Calculated properties

PBEsol ΔSCF on r²SCAN+rVV10 geometries run on hydroxylated monoclinic ZrO2(001) surface (7.5 bridging OH/nm²), surface Zr atom (bonded to 6 O, and to Cl of the adsorbate; 1.1 Å below the adsorbate-free surface's top heavy atom) beside the adsorbed product of the step O-H* + HfCl4 → O-HfCl3* + HCl, 0.93 nm⁻² coverage (remark: its lab check passed, but had no case like this; its calibration, in a metal, may not carry over; the product may have lower forms; less sure for a transition metal in a compound) finished: core-level Zr 3d5/2 binding energy (from the vacuum level of the adsorbate-free surface, calibrated to one measured line) = 186.20 eV